Simulation summary

1. wurtz-kesterite SnZnLi2S4: r2SCAN's bands fitted to HSE06's (with spin-orbit coupling) SOC-included HSE06 gap of the input bands 3.37 eV
2. Ga2SiS (space group I-42d): r2SCAN's bands fitted to HSE06's (with spin-orbit coupling) SOC-included HSE06 gap of the input bands 2.07 eV
3. orthorhombic In2Te2S (space group Imm2): r2SCAN's bands fitted to HSE06's (with spin-orbit coupling) SOC-included HSE06 gap of the input bands 1.63 eV
4. AgAlTe2 (space group I-42d): r2SCAN's bands fitted to HSE06's (with spin-orbit coupling) SOC-included HSE06 gap of the input bands 2.13 eV